Task: estimate the AM05 result for LaPtSb [No. 186].
Answer: D(E) averaged from about 0.2 eV below to about 0.2 eV above E_F 0.310 states/eV per atom

Q: What does HSE give for NbCo4Al [F-43m] (+0.75% uniaxial strain along [001])?
A: The D(E) averaged from about 0.2 eV below to about 0.2 eV above E_F is 0.553 states/eV per atom, the E_strained − E_unstrained is 0.413 meV atom⁻¹ and the applied uniaxial stress (σ > 0 for tension) is 1.538 GPa.

Task: estimate the HSE result for ScPd2Au [P4/mmm].
Answer: D(E) averaged from about 0.2 eV below to about 0.2 eV above E_F 0.159 states/eV per atom and Fermi velocity averaged over the Fermi surface 5.008 10⁵ m/s

Q: What does BEEF-vdW give for Pt3In [Cmmm]?
A: The D(E) averaged from about 0.2 eV below to about 0.2 eV above E_F is 0.600 states/eV per atom, the Fermi velocity averaged over the Fermi surface is 4.243 10⁵ m/s and the relative total energy (Pm3̄m phase taken as zero) is 74.84 meV atom⁻¹.

Task: estimate the r²SCAN result for VAu₃ [No. 129].
Answer: D(E) averaged from about 0.2 eV below to about 0.2 eV above E_F 0.680 states/eV per atom

Q: What does GGA-PBEsol give for InAlSn2 [P4/mmm]?
A: The D(E) averaged from about 0.2 eV below to about 0.2 eV above E_F is 0.458 states/eV per atom.

Q: What does LAK give for RuNiZnGa [No. 216]?
A: The D(E) averaged from about 0.2 eV below to about 0.2 eV above E_F is 0.374 states/eV per atom and the Fermi velocity averaged over the Fermi surface is 5.747 10⁵ m/s.

Q: What does GGA-PBEsol give for La₂Pd₂GeAs [No. 187] (external pressure of 4 GPa)?
A: The D(E) averaged from about 0.2 eV below to about 0.2 eV above E_F is 0.591 states/eV per atom.

Q: What does HSE03 give for In2NAs [R3m] (on the lattice of In2NP)?
A: The D(E) averaged from about 0.2 eV below to about 0.2 eV above E_F is 0.130 states/eV per atom.

Task: estimate the r²SCAN result for WPt2 [Immm] (at 12 GPa).
Answer: D(E) averaged from about 0.2 eV below to about 0.2 eV above E_F 0.513 states/eV per atom and Fermi velocity averaged over the Fermi surface 6.085 10⁵ m/s

Q: What does LDA (VWN) give for TiRh₂ [No. 65] ((001) plane strained biaxially by -0.5%)?
A: The D(E) averaged from about 0.2 eV below to about 0.2 eV above E_F is 0.710 states/eV per atom.

Q: What does r²SCAN+rVV10 give for TiSnTe4 [P3m1] (+1.5% biaxial strain in the (0001) plane, other dimensions held)?
A: The D(E) averaged from about 0.2 eV below to about 0.2 eV above E_F is 0.431 states/eV per atom, the E_strained − E_unstrained is 3.877 meV atom⁻¹ and the direction-averaged in-plane stress σ_ip (positive for tension) is 1.383 GPa.